First-principles data

compound & case & functional & remark & result \\
\hline
H at an interstitial site in amorphous Ga-Zn oxide (Ga:Zn = 1:2 at. ratio) & - & HSE06 (relaxed in HSE06) & a learned potential made the glass; the activation energy is too high, to judge by measurements & standard deviation across samples of the long-range diffusion barrier starting from the lowest-energy site, charge +1 0.12 eV \\
clean Ru(0001) surface & reaction C6H9* + H2 → hexyne + H* at a full inhibitor layer of 3-hexyne (bound by hexyne → C6H9* + ½ H2; 3.2 per nm²), 1.57 nm² cell, gas at 10 Pa & transition-state theory on rev-vdW-DF2//r2SCAN+rVV10 & r2SCAN+rVV10 missed its lab check on layers' densities and losses; a barrierless path may exist; a higher saddle may lie on the way & log10 of the first-order rate constant for reaction of the adsorbed species, in s⁻¹, at 250 °C 12.3; log kb (base 10, backward reaction, s⁻¹) at 250 °C 9.0; log10 of the reactive sticking probability at 250 °C -11.7 \\